Calculated properties

According to DFT (PBE), Cd2SSe in R-3m has a N(E) within ~0.2 eV of EF of 0.109 states/eV per atom. According to DFT (PBEsol), TaAgP2 in R-3m has a volume of 16.5 Å^3/atom.